Computed values

monoclinic V$_2$Cd$_2$MgO$_8$ (space group P2$_1$/c)
functional: r²SCAN
net magnetic moment μ: 0.0 μB/atom

monoclinic SnAg$_3$Ge$_3$SiP$_6$(10-1) surface (space group Cm)
functional: r²SCAN+rVV10
remark: may be polar
surface energy γ: 1.1 J/m2

triclinic Mg$_{11}$Ba$_6$F$_{34}$ (space group P-1)
functional: r²SCAN
shear modulus μ: 38 GPa
tensile modulus: 96 GPa

tetragonal BeZnGeSiN$_4$ (space group I-4)
functional: r²SCAN
formation enthalpy: -0.8 eV atom⁻¹

rhombohedral MnNi$_3$O$_6$ (space group R3), double counting: following, bands: r2scan, kelvin: 600, wavelength: 633
functional: r²SCAN+DMFT at 600 K with no U on the anions
reflectance at a wavelength of 633 nm from dynamical mean-field theory: 28 %
DMFT absorption coefficient at 633 nm: 19.6 per μm
photon energy at which an insulator's DMFT absorption coefficient reaches 5 μm⁻¹: 0.7 eV
fraction of incident solar energy absorbed by the 200 nm insulating layer in DMFT: 93 %

orthorhombic tungsten dioxide (space group Pnma)
functional: r²SCAN+U
volumetric mass density: 10.94 g/cm^3
formation energy with respect to competing phases: 113 meV per atom
experimental value: WO2 (MoO2 type, monoclinic, P21/c): density 10.82 g/cm³ (X-ray)

chalcopyrite BeGeAs$_2$
functional: HSE06
smallest vertical energy difference, up to 5 eV, between the electron band and the next band near the conduction band edge in HSE06: 0.00 eV

monoclinic Ca$_2$Si$_5$N$_8$ (space group Cc)
functional: r²SCAN
K$_0$: 175 GPa

WCl3 (space group P63/mcm)
functional: r²SCAN+U+rVV10
volumetric mass density: 4.77 g/cm^3
formation energy with respect to competing phases: 39 meV per atom

tetragonal Au$_8$CdHg$_3$O$_{16}$ (space group P-4)
functional: r²SCAN+rVV10
net magnetic moment μ: 0.0 μB/atom

monoclinic Sc$_5$GeTe$_5$ (space group C2/m)
functional: r²SCAN+rVV10
V/N: 26 Å3/atom

orthorhombic copper germanate
functional: r²SCAN+U+rVV10
formation enthalpy: -1.4 eV atom⁻¹

CuBe3AlO5 (space group P3m1)
functional: HSE06
calculated minimum direct energy gap: 3.78 eV

orthorhombic Ni$_7$Co$_5$(201) surface (space group Cmmm)
functional: r²SCAN
E$_{vac}$ − E$_F$: 5.0 eV

tetragonal BiHf (space group P4/nmm)
functional: r²SCAN+D4
shear modulus μ: 21 GPa
tensile modulus: 53 GPa

orthorhombic SnIr$_2$Sb$_4$Te(100) surface (space group Pnnm)
functional: r²SCAN
E$_{vac}$ − E$_F$: 4.8 eV